Crystal  Method  Remark  Result
CuAl(001) (C2/m) on a SrTiO₃(100) (Pm3̄m) substrate  r2SCAN+rVV10  -  minimum atom–atom distance between film and substrate 1.86 Å; interface dipole potential -0.12 eV
largely disordered BaLu/Al₂O₃ stack, with 7 interfacial O atoms per nm²  r2SCAN with HSE06 band edges  a learned potential made the glass; doubtful  p-type SBH 5.292 eV
GaAs/Ga₀.₈₇₅In₀.₁₂₅As heterostructure, pseudomorphic on GaAs(110)  HSE06 + SOC  -  band offset CBM(In₀.₁₂₅Ga₀.₈₇₅As) − CBM(GaAs) -0.121 eV; band offset VBM(GaAs) − VBM(In₀.₁₂₅Ga₀.₈₇₅As) -0.076 eV; calculated band gap of GaAs 1.304 eV; calculated band gap of Ga0.875In0.125As 1.108 eV
Nb3Pt on amorphous ZrO2  r2SCAN  a learned potential made the glass; this method failed a lab check: effective work function on HfO₂  metal gate effective work function 4.039 eV
Sc₀.₈La₀.₂O₁.₀₉N₀.₂₇/GaN interface  r2SCAN with hybrid band edges  a learned potential made the glass; this method failed a lab check: barrier for electrons  conduction-band offset ΔEc (barrier for electrons) 1.27 eV
TmTl(110) (Pm3̄m) on a HfB₂(101̄1) (P6/mmm) substrate  r2SCAN+rVV10  -  work of separation 2.66 J/m2; minimum atom–atom distance between film and substrate 2.54 Å; contact potential difference (CPD) -0.38 eV
Bi₂O₂Te(101) (I4/mmm)/InSe(0001) (P6̄m2) heterojunction  r2SCAN+rVV10 with HSE06 band edges  -  band offset VBM(Bi₂O₂Te) − VBM(InSe) 1.04 eV
interface between AlAs and the GaAs(001) substrate  r2SCAN  -  band offset VBM(AlAs) − VBM(GaAs) -0.50 eV; band offset CBM(AlAs) − CBM(GaAs) 0.34 eV
Fd-3m Ge(111) on P-3m1 SrMg2Sb2(0001)  r2SCAN+rVV10  -  work of separation 1.08 J/m2; minimum atom–atom distance between film and substrate 2.68 Å; interface dipole potential 1.08 eV
NbPtSi on AlN(0001)  r2SCAN  -  areal energy density of the interface 2.49 J/m2
WSi₂(001) (I4/mmm) on a Cu₂MgSiS₄(110) (Pmn2₁) substrate  r2SCAN+rVV10  -  minimum atom–atom distance between film and substrate 2.26 Å; interface dipole potential 0.62 eV
C(100) (Fd3̄m) on a Ru(101̄1) (P6₃/mmc) substrate  r2SCAN+rVV10  carriers leaked into the film; an idealized interface; this method failed its lab check  inverse interface capacitance 1/Ci (ions frozen) -2.2 m²/F; clamped-ion equivalent oxide thickness change ΔEOT -0.8 Å
Hf₂Nb₂O₉/4H-SiC interface  r2SCAN with hybrid band edges  a learned potential made the glass; this method failed a lab check: barrier for electrons  conduction-band offset ΔEc (barrier for electrons) 0.10 eV
BeCu on GaAs(110)  r2SCAN with HSE06 band edges  this method failed its lab check  n-type SBH 0.59 eV; p-type SBH 0.63 eV
Sc₅Si₃/Si(001) stack, with Pt segregation  r2SCAN  -  areal energy density of the interface 0.37 J/m2
Fm-3m TiN(100) on Fm-3m PbSe(100)  r2SCAN+rVV10  this method failed a lab check: work of separation  work of separation 0.87 J/m2